DFT results

Compound & Theory & Result \\
\hline
film of orthorhombic YSi(010) on face-centered cubic Au(111) & r²SCAN+rVV10 & W$_{sep}$ 2.39 J/m^2; shortest interatomic distance across the interface 2.48 Å; work function difference (film minus the substrate) -2.70 eV \\
film of tetragonal AgLaOS(001) on tetragonal Bi$_{2}$O$_{2}$Se(103) & r²SCAN+rVV10 & W$_{sep}$ 0.964 J/m^2; shortest interatomic distance across the interface 2.37 Å; dipole-induced potential shift at the interface 0.205 eV \\
film of orthorhombic Sb$_{2}$Se$_{3}$(100) on orthorhombic MoO$_{3}$(100) & r²SCAN+rVV10 & W$_{sep}$ 0.261 J/m^2; shortest interatomic distance across the interface 2.96 Å; dipole-induced potential shift at the interface -1.57 eV \\
film of cubic HfC(100) on hexagonal Zr$_{5}$Al$_{3}$C(10$\bar{1}$0) & r²SCAN+rVV10 & W$_{sep}$ 2.59 J/m^2; shortest interatomic distance across the interface 2.01 Å; work function difference (film minus the substrate) -0.521 eV \\